Q: What does DFT (PBEsol) give for the (100) surface of Sc3In2N5 (C2/m) (9.3 Å film)?
A: The specific surface energy is 2.91 J/m².

Q: What does DFT (PBE) give for the (112̄0) face of IrPtAu₂ (P6̄m2) (slab thickness = 8.3 Å) (remark: doubtful: it includes the strain energy of another functional's geometry)?
A: The specific surface energy is 1.21 J/m².

Q: What does DFT (r2SCAN) give for the (100) face of PdPtSi₂ (Pmn2₁) (slab thickness = 7.2 Å) (remark: doubtful: it includes the strain energy of another functional's geometry)?
A: The specific surface energy is 1.52 J/m².

Q: What does DFT (PBEsol) give for the (110) surface of γ-TiAl (P4/mmm) (6.0 Å film)?
A: The specific surface energy is 1.88 J/m².

Task: estimate the DFT (PBEsol) result for the (112̄0) face of ordered In₀.₅Ga₀.₅N (P3m1) (slab thickness = 5.0 Å).
Answer: specific surface energy 1.51 J/m²

In experiments on the (001) surface of NaBr (Fm-3m), the surface energy is 0.178 J/m² ((001) face, extrapolated to 0 K, cleavage or contact angle).
Task: estimate the DFT (PBE) result for the (001) face of rock-salt sodium bromide (Fm3̄m) (slab thickness = 15.1 Å).
Answer: specific surface energy 0.12 J/m²

Task: estimate the DFT (r2SCAN) result for the (110) face of zinc-blende aluminum phosphide (slab thickness = 5.8 Å).
Answer: specific surface energy 1.11 J/m²

Q: What does SevenNet-l3i5+D3(BJ) (machine-learned potential) give for the (101̄0) face of aluminum nitride (AlN) (slab thickness = 5.4 Å)?
A: The specific surface energy is 2.48 J/m².

Q: What does PET-OMAD-S (machine-learned potential) give for the (100) surface of WMoSi4 (Cmmm) (4.6 Å film)?
A: The specific surface energy is 2.24 J/m².

Task: estimate the r2SCAN+rVV10 result for the (110) face of boron antimonide (BSb) (F4̄3m) (slab thickness = 7.5 Å) (remark: doubtful: it includes the strain energy of another functional's geometry).
Answer: specific surface energy 1.45 J/m²

Q: What does DFT (PBEsol) give for the (100) face of LaSbTe (P4/nmm) (slab thickness = 10.9 Å)?
A: The specific surface energy is 0.92 J/m².

Task: estimate the DFT (PBE) result for the (112̄0) face of ordered W₀.₅Mo₀.₅N (P3m1) (slab thickness = 7.3 Å) (remark: doubtful: it includes the strain energy of another functional's geometry).
Answer: specific surface energy 1.24 J/m²

Task: estimate the PW91 result for the (100) face of tantalum pentoxide (Ta₂O₅) (Cmmm) (slab thickness = 3.9 Å) (remark: doubtful: it includes the strain energy of another functional's geometry).
Answer: specific surface energy 0.58 J/m²

Q: What does DFT (r2SCAN) give for the (110) surface of AlSb (F-43m) (13.2 Å film)?
A: The specific surface energy is 0.65 J/m².

Q: What does DFT-LDA give for the (001) face of MnP-type chromium phosphide (Pnma) (slab thickness = 5.9 Å) (remark: doubtful: it includes the strain energy of another functional's geometry)?
A: The specific surface energy is 2.93 J/m².

Measurements on Ni (Fm-3m) find a mean surface energy of 1.81 J/m² (solid at melting point).
Task: estimate the DFT (PBE) result for the (001) surface of Ni (Fm-3m) (5.3 Å film).
Answer: specific surface energy 2.25 J/m²